HSE06 on r²SCAN geometries gives MgZnO2 (Pmc21) with 12.5% of the Mg sites occupied by W (2.6×10²¹ cm⁻³) (ordered alloy, periodic array of neutral dopants, at the undoped r2SCAN lattice, no spin-orbit coupling) (remark: not checked against measurements; the host is distorted throughout the cell) a centre energy of the second-lowest minority-spin W d band in the conduction band relative to Ev of 7.76 eV, a minimum of the second-lowest minority-spin W d-derived conduction-band level relative to the valence band maximum of 7.40 eV, a top of the second-lowest minority-channel W d-like state in the conduction band above the VB edge of 8.45 eV, a filling of the second-lowest minority-spin W d level in the conduction band of 0.0 % and a tungsten fraction of the second-lowest minority-spin W d-derived level in the conduction band of 28 %.